Computed values

NpSbTe in P4/nmm by DFT (PBEsol) → lattice constant a 4.251 Å, lattice constant c 8.788 Å, density 10.17 g/cm³, mean distance to the nearest neighbour 3.069 Å
rubidium zinc tin telluride (Rb₂ZnSnTe₄) in I4̄2m, -1.5% axial strain along [001] at fixed cross-section by DFT (PBEsol) → mean electron effective mass 0.28 m_e
hexagonal BaF₂, under 8 GPa by DFT (r2SCAN) → mean electron effective mass 0.56 m_e
C₃₄H₅₄Se₂ in P1̄ by r²SCAN+D3(BJ) (remark: doubtful: the cell isn't fully relaxed) → formation energy -0.16 eV/atom
At₆C₆ in P2₁/c by HSE06+D3(BJ) → calculated band gap 1.21 eV
C₄OZr₈ in P4̄m2 by WC → density of states within about 0.4 eV of the Fermi level 0.539 states/eV per atom
MgY2Ag in Fm-3m by DFT (r2SCAN) → density of states within about 0.2 eV of the Fermi level 0.928 states/eV per atom, mean Fermi velocity 3.435 10⁵ m/s, energy relative to the P4/mmm structure 45.52 meV/atom
Cl₃H₄PPb in R3 by DFT (PBEsol) → formation energy -0.55 eV/atom
CoNi intermetallic in C2/m by DFT (r2SCAN) → volume 10.6 Å³/atom
BiAsS3 in R3m by r²SCAN+D4 (remark: doubtful) → hole mass (harmonic mean over directions) 0.589 m_e
C₆Si₃Ti₂V in P3m1, -1% axial strain in the [112̄0] direction by DFT (PBEsol) → density of states within about 0.4 eV of the Fermi level 0.300 states/eV per atom, energy relative to the unstrained cell 1.121 meV/atom, uniaxial stress, positive in tension -3.087 GPa
MgO₁₆P₄Pb₂Zn in C2/m, lattice fixed to that of MgZnSn₂P₄O₁₆ by DFT (r2SCAN) → mean electron effective mass 0.61 m_e
nickel germanide (Ni₅Ge) in C2/m by MACE-MPA-0 (machine-learned potential) → bulk modulus 194 GPa
Ca₃Ag₂Ga intermetallic in P4/mmm, +2% (100) biaxial strain by DFT (r2SCAN) → volume 25.5 Å³/atom
titanium zirconium tin selenide (TiZrSnSe₆) in P312 by r²SCAN+rVV10 → formation energy -1.04 eV/atom
Sn4S6SeTe in R3m by PET-OMat-S (machine-learned potential) → elastic constant C44 20.58 GPa, Poisson's ratio (Hill average) 0.232, longitudinal speed of sound in a polycrystal 3.770 km/s, transverse speed of sound in a polycrystal 2.227 km/s, elastic Debye temperature 248.0 K